Computed values

HfTi2Pt4Sb4 (I-42m), (101) facet, Sb termination above Pt, from the bulk band edges
functional: DFT-HSE06
ionization energy: 5.1 eV

Mg2Si2AsP3 (C2), (100) facet, half a plane of P termination above MgSi, from the bulk band edges
functional: DFT-r2SCAN
ionization energy: 5.8 eV

SrCa2SnTe4 (P2/m), (111) facet, SrCa2SnTe4 termination above SrCa2SnTe4, from the bulk band edges
functional: r2SCAN+rVV10
ionization energy: 4.5 eV

KYO2 (R-3m), (0001) facet, half a plane of K termination above O, from the bulk band edges
functional: DFT-r2SCAN
remark: The ionisation energy lies outside the usual range, so it may be wrong
ionization energy: 1.6 eV

P2S7 (P2_1/c), (100) facet, S termination above S, P, S, S and S, from the bulk band edges
functional: DFT-HSE06
ionization energy: 6.9 eV

Ag2BeGeS4 (I-4), (001) surface, ending in half a plane of AgBe over 2 S, from the bulk band edges
functional: DFT-r2SCAN
ionization energy: 6.4 eV

Tl2PtCl6 (Fm-3m), (331) facet, 2 Cl (out of TlCl3) termination above TlCl (out of TlCl3) and Pt, from the bulk band edges
functional: DFT-HSE06
ionization energy: 7.8 eV

NaAlH4 (I4_1/a), (101) facet, H termination above H, Al and H, from the bulk band edges
functional: DFT-r2SCAN
ionization energy: 7.8 eV

ScAsSe (Pnma), (001) surface, ending in Sc over Se, from the bulk band edges
functional: DFT-HSE06
ionization energy: 5.2 eV

Ba3Zr2TiO9 (P-3m1), (10-10) facet, half a plane of O termination above BaTiO, from the bulk band edges
functional: DFT-r2SCAN
ionization energy: 6.1 eV

AgNb3O8 (Ibam), (011) facet, O termination above O and 2 O, from the bulk band edges
functional: DFT-r2SCAN
ionization energy: 7.1 eV

Rb4CaBr6 (R-3c), (10-11) facet, Rb termination above Br, from the bulk band edges
functional: r2SCAN+rVV10
ionization energy: 6.3 eV